First-principles data

Task: estimate the DFT-r2SCAN result for Nb1 Ni1 Ru1 [Amm2].
Answer: interband contribution to ε_2 at 0.5 eV 60, interband contribution to ε_2 at 0.75 eV 65, interband contribution to ε_2 at 1 eV 58, interband contribution to ε_2 at 1.25 eV 53, interband contribution to ε_2 at 1.5 eV 48 and interband contribution to ε_2 at 2 eV 41

Q: What does DFT-r2SCAN give for Cu1 La4 Pd12 [Im-3m]?
A: The interband contribution to ε_2 at 0.5 eV is 21, the interband contribution to ε_2 at 0.75 eV is 13, the interband contribution to ε_2 at 1 eV is 6.6, the interband contribution to ε_2 at 1.25 eV is 11, the interband contribution to ε_2 at 1.5 eV is 16 and the interband contribution to ε_2 at 2 eV is 16.

Task: estimate the DFT-r2SCAN result for Ga4 Mg1 Pt2 Sc1 [Amm2].
Answer: interband contribution to ε_2 at 3 eV 14 and interband contribution to ε_2 at 5 eV 7.9

Q: What does DFT-r2SCAN give for Sc5TaIr6 [Immm]?
A: The interband contribution to ε_2 at 0.5 eV is 34, the interband contribution to ε_2 at 0.75 eV is 32, the interband contribution to ε_2 at 1 eV is 27, the interband contribution to ε_2 at 1.25 eV is 30, the interband contribution to ε_2 at 1.5 eV is 30 and the interband contribution to ε_2 at 2 eV is 16.

Task: estimate the DFT-r2SCAN result for Au1 Sc1 Si1 [P-62m].
Answer: interband contribution to ε_2 at 3 eV 19 and interband contribution to ε_2 at 5 eV 9.6

Q: What does DFT-r2SCAN give for Ni2PdSi2 [C2/m]?
A: The interband contribution to ε_2 at 3 eV is 11 and the interband contribution to ε_2 at 5 eV is 9.6.

Task: estimate the DFT-r2SCAN result for C1 N2 O3 Y6 [C2/m].
Answer: interband contribution to ε_2 at 0.5 eV 1.9, interband contribution to ε_2 at 0.75 eV 0.51, interband contribution to ε_2 at 1 eV 0.25, interband contribution to ε_2 at 1.25 eV 0.18, interband contribution to ε_2 at 1.5 eV 0.23 and interband contribution to ε_2 at 2 eV 0.39

Task: estimate the DFT-r2SCAN result for Pd3 Zr1 [Pm-3m].
Answer: interband contribution to ε_2 at 3 eV 18 and interband contribution to ε_2 at 5 eV 7.8

Q: What does DFT-r2SCAN give for Ti2AlB6 [P6/mmm]?
A: The interband contribution to ε_2 at 0.5 eV is 17, the interband contribution to ε_2 at 0.75 eV is 25, the interband contribution to ε_2 at 1 eV is 32, the interband contribution to ε_2 at 1.25 eV is 30, the interband contribution to ε_2 at 1.5 eV is 25 and the interband contribution to ε_2 at 2 eV is 21.

Q: What does DFT-r2SCAN give for Pt2ZnAl2 [P-3m1]?
A: The interband contribution to ε_2 at 3 eV is 10 and the interband contribution to ε_2 at 5 eV is 6.8.

Q: What does DFT-r2SCAN give for Al1 Au1 Pd1 [Cmcm]?
A: The interband contribution to ε_2 at 0.5 eV is 32, the interband contribution to ε_2 at 0.75 eV is 26, the interband contribution to ε_2 at 1 eV is 24, the interband contribution to ε_2 at 1.25 eV is 18, the interband contribution to ε_2 at 1.5 eV is 14 and the interband contribution to ε_2 at 2 eV is 5.5.

Q: What does DFT-r2SCAN give for Au1 Ir1 N1 Sr2 [P4/mmm]?
A: The interband contribution to ε_2 at 0.5 eV is 7.7, the interband contribution to ε_2 at 0.75 eV is 5.0, the interband contribution to ε_2 at 1 eV is 11, the interband contribution to ε_2 at 1.25 eV is 7.9, the interband contribution to ε_2 at 1.5 eV is 8.7 and the interband contribution to ε_2 at 2 eV is 13.

Q: What does r2SCAN+rVV10 give for BiSb [R-3m]?
A: The interband contribution to ε_2 at 0.5 eV is 88, the interband contribution to ε_2 at 0.75 eV is 63, the interband contribution to ε_2 at 1 eV is 60, the interband contribution to ε_2 at 1.25 eV is 65, the interband contribution to ε_2 at 1.5 eV is 59 and the interband contribution to ε_2 at 2 eV is 45.

Q: What does DFT-r2SCAN give for Hf1 Mn4 Sn1 [F-43m]?
A: The interband contribution to ε_2 at 0.5 eV is 72, the interband contribution to ε_2 at 0.75 eV is 46, the interband contribution to ε_2 at 1 eV is 46, the interband contribution to ε_2 at 1.25 eV is 33, the interband contribution to ε_2 at 1.5 eV is 30 and the interband contribution to ε_2 at 2 eV is 26.

Q: What does DFT-r2SCAN give for Ag2 Co1 La3 [Cmmm]?
A: The interband contribution to ε_2 at 0.5 eV is 93, the interband contribution to ε_2 at 0.75 eV is 62, the interband contribution to ε_2 at 1 eV is 41, the interband contribution to ε_2 at 1.25 eV is 30, the interband contribution to ε_2 at 1.5 eV is 25 and the interband contribution to ε_2 at 2 eV is 19.

Task: estimate the DFT-r2SCAN result for Cu1 Pt2 Si2 Y1 [P-3m1].
Answer: interband contribution to ε_2 at 0.5 eV 40, interband contribution to ε_2 at 0.75 eV 19, interband contribution to ε_2 at 1 eV 15, interband contribution to ε_2 at 1.25 eV 16, interband contribution to ε_2 at 1.5 eV 12 and interband contribution to ε_2 at 2 eV 10

Task: estimate the DFT-r2SCAN result for Ir4 Mg3 V1 [P4/mmm].
Answer: interband contribution to ε_2 at 3 eV 21 and interband contribution to ε_2 at 5 eV 8.5

Q: What does r2SCAN+rVV10 give for As3 Ba2 Ni1 [Fmmm]?
A: The interband contribution to ε_2 at 0.5 eV is 31, the interband contribution to ε_2 at 0.75 eV is 23, the interband contribution to ε_2 at 1 eV is 15, the interband contribution to ε_2 at 1.25 eV is 9.7, the interband contribution to ε_2 at 1.5 eV is 11 and the interband contribution to ε_2 at 2 eV is 13.

Q: What does DFT-r2SCAN give for Co3 Dy4 Ga16 [P4/mmm]?
A: The interband contribution to ε_2 at 0.5 eV is 33, the interband contribution to ε_2 at 0.75 eV is 31, the interband contribution to ε_2 at 1 eV is 42, the interband contribution to ε_2 at 1.25 eV is 37, the interband contribution to ε_2 at 1.5 eV is 37 and the interband contribution to ε_2 at 2 eV is 30.

Task: estimate the DFT-r2SCAN result for La5Mg3 [P4/mmm].
Answer: interband contribution to ε_2 at 3 eV 9.1 and interband contribution to ε_2 at 5 eV 3.4

Task: estimate the DFT-r2SCAN result for Sc2 Zr3 [R-3m].
Answer: interband contribution to ε_2 at 3 eV 14 and interband contribution to ε_2 at 5 eV 5.6

Task: estimate the DFT-r2SCAN result for Au3 Mg4 Pt2 [C2/m].
Answer: interband contribution to ε_2 at 0.5 eV 67, interband contribution to ε_2 at 0.75 eV 45, interband contribution to ε_2 at 1 eV 35, interband contribution to ε_2 at 1.25 eV 27, interband contribution to ε_2 at 1.5 eV 22 and interband contribution to ε_2 at 2 eV 12

Task: estimate the DFT-r2SCAN result for Al9 La1 Ni3 [R32].
Answer: interband contribution to ε_2 at 0.5 eV 26, interband contribution to ε_2 at 0.75 eV 15, interband contribution to ε_2 at 1 eV 17, interband contribution to ε_2 at 1.25 eV 22, interband contribution to ε_2 at 1.5 eV 23 and interband contribution to ε_2 at 2 eV 26

Q: What does DFT-r2SCAN give for Au8 Cu1 Zn2 [C2/m]?
A: The interband contribution to ε_2 at 3 eV is 7.7 and the interband contribution to ε_2 at 5 eV is 4.7.